[HSE06 + spin-orbit coupling] In0.5625Ga0.4375As0.1875P0.75Sb0.0625/In0.3125Al0.3125Ga0.375As, pseudomorphic on GaAs(110): conduction band offset Ec(In0.3125Al0.3125Ga0.375As) − Ec(In0.5625Ga0.4375As0.1875P0.75Sb0.0625) = 0.098 eV, valence band offset Ev(In0.5625Ga0.4375As0.1875P0.75Sb0.0625) − Ev(In0.3125Al0.3125Ga0.375As) = -0.080 eV, theoretical Eg(In0.5625Ga0.4375As0.1875P0.75Sb0.0625) = 1.368 eV, theoretical Eg(In0.3125Al0.3125Ga0.375As) = 1.386 eV